DFT results

## amorphous mixed oxide of indium, gallium and zinc in the atomic proportions 2:1:2, O atom (bonded to 1 In, 1 Ga and 1 Zn; to 2 In, 1 Ga and 1 Zn without the defect; 2.43 Å from the defect) at an O vacancy (charge 0; the missing O was bonded to 2 In and 1 Zn; nearest metals In at 1.9 Å, Zn at 2.3 Å, Zn at 2.6 Å, In at 2.7 Å and Zn at 3.2 Å)
r²SCAN results
remark: such values missed their lab check; a learned potential made the glass; it may ionize in a larger cell
C_Q (e²qQ/h) of ¹⁷O: 4.21 MHz
EFG tensor asymmetry: 0.59

## amorphous InGaZnO₄ with a low mass density of 5.24 g cm⁻³, O atom (bonded to 1 In and 2 Ga; to 1 In, 1 Ga and 1 Zn without the defect; 2.75 Å from the defect) at an O vacancy with one H 2.5 Å away (charge -1; as H on metal; the missing O was bonded to 1 In and 2 Zn; the metals nearest to the vacant site are Zn at 1.2 Å, In at 1.9 Å, Zn at 2.8 Å, Ga at 3.1 Å and Ga at 3.4 Å)
HSE06 on r2SCAN geometries results
remark: such values missed their lab check; a learned potential made the glass; metals trap two of the electrons, and in HSE06 such forms are almost never as stable as charge +1
C_Q (e²qQ/h) of ¹⁷O: 4.08 MHz